DFT results

At the rev-vdW-DF2 level, the reaction SiIOH* → OH* + SiI* on Mo/Si-terminated tetragonal MoSi2(110) (remark: not checked against measurements) shows a ΔE_rxn (species adsorbed separately) of 0.18 eV.

At the rev-vdW-DF2 level, BCl* + * → B* + Cl* on Rh(100), with * a surface site (remark: not checked against measurements) shows a ΔE_rxn (species adsorbed separately) of -0.71 eV.

According to rev-vdW-DF2, the reaction (Cp)* → CHCHCHCHCH* on Co/Si-terminated CoSi2(110) (remark: not checked against measurements) has a ΔE_rxn (species adsorbed separately) of 0.03 eV.

At the rev-vdW-DF2 level, the elementary step HCOOH* → COOH* + H* on CH2CHCH2-covered Ru(0001) with 2.9 preadsorbed CH2CHCH2 per nm² (periodic surface cell of 1.02 square nanometres) (remark: not checked against measurements) shows a ΔE_rxn (species adsorbed separately) of -0.81 eV.